Simulation summary

hydroxylated α-cristobalite SiO2(101) (single silanols, 4.9 OH/nm²), C atom (in C6H17HfN2O2; bonded to 3 H and N; one of 2 alike) of the adsorbed product of the step O-Hf(NEtMe)3* + H2O2 → O-Hf(NEtMe)2(OOH)* + HNEtMe (earlier: Hf(NEtMe)4 binds at O-H and loses NEtMe as HNEtMe), 0.61 nm⁻² coverage / PBEsol ΔSCF on r2SCAN+rVV10 geometries (remark: not checked against measurements; the product may have lower forms) / C 1s CLS referenced to C bonded to 3 H and N in free Hf(NMeEt)4, average of 4 like atoms -0.17 eV